DFT results

We ran HSE06@PBE on In4Te2SeS (P3m1) (ε_biax = +1.5% in the (0001) plane) (remark: doubtful: the step to a band edge, which was taken from another method's bands, may not hold here) and found that its calculated bandgap is 0.0 eV.
We ran PBE on MgMnOSe (Pm) (ε_biax = +2% in the (010) plane) and found that its calculated bandgap is 0.0 eV.
We ran PBE on HfGe2SnO8 (P-4m2) and found that its calculated bandgap is 0.8 eV.
We ran WC on HfSi3O8 (C2) (+0.8% axial strain in the [001] direction) and found that its calculated bandgap is 5.5 eV.